Calculated properties

Na5CoSO2 in P4/mmm by GGA-PBEsol -> magnetic moment 0.22 μB/atom
RuCoNiSi6 in P3m1, uniaxial ε_[1-100] = +2%, ε⊥ = 0 by SevenNet-l3i5 (machine-learned potential) -> strain-induced change in total energy 3.019 meV per atom, uniaxial stress σ (positive in tension) 3.442 GPa
GaAlSb2 in P3m1 by r²SCAN -> volume 29.2 Å^3/atom
spinel CoNi2S4, +1.2% equibiaxial strain in (001) by GGA-PBEsol -> volume 14.3 Å^3/atom
Si2GeSn in R3m, -1% uniaxial strain along [11-20] by GGA-PBE -> volume 24.7 Å^3/atom
CdHgSSe in P3m1 by Stillinger-Weber (force field) -> volume 26.4 Å^3/atom
1T-platinum diselenide in P-3m1, -3% equibiaxial strain in (0001), other strain components zero by PBE+D3(BJ) -> average nearest-neighbor distance ⟨dNN⟩ 2.496 Å, shortest Pt–neighbor distance in the first coordination shell 2.496 Å, d_max from Pt to its first coordination shell 2.496 Å
ordered Ga0.5Al0.5As in P3m1 by PET-OMAD-S (machine-learned potential) -> bulk elastic modulus 68 GPa
TlInS3 in R3m by PBE+D3(BJ) -> volume 22.5 Å^3/atom
Ca2CuFeO4 in P4/mmm, +3.6% biaxial strain in the (001) plane by r²SCAN -> D(E) averaged from about 0.2 eV below to about 0.2 eV above EF 0.116 states/eV per atom, electron spin polarization in an energy window around EF 11.04 %, max. atomic spin moment ms 3.487 μ_B
Cr5B2Si in I4/mcm by GGA-PBEsol -> volume 9.8 Å^3/atom
Hf2Zr3Ti2N7 in C2/m by GGA-PBEsol -> ΔEf -1.94 eV per atom
Nb2WZrSe8 in Imm2 by PBE+D3(BJ) -> volume 21.5 Å^3/atom
TlO4Cl in F-43m by LDA (remark: doubtful) -> hole conductivity effective mass (directional harmonic mean) 2.132 m_e
GeSnSTe in P4/mmm, under 4 GPa by r²SCAN -> volume strain εV -6.407 %
Zr3Ag in Pm-3m by AM05 (remark: without LO-TO splitting) -> highest optical phonon frequency at Γ 201 cm-1